Task: estimate the DFT-r2SCAN result for cleavage fracture on (110) planes in As1 B1 (space group F4̄3m, No. 216) (cut between atomic planes 1.69 Å apart, with B and As outermost on both sides) (remark: on a k-mesh that may miss the band edges).
Answer: calculated bandgap at a rigid opening displacement of 1.4 Å 0.15 eV, calculated bandgap at a rigid opening displacement of 1.9 Å 0.12 eV, calculated bandgap at a rigid opening displacement of 2.6 Å 0.10 eV and calculated bandgap at a rigid opening displacement of 3.6 Å 0.09 eV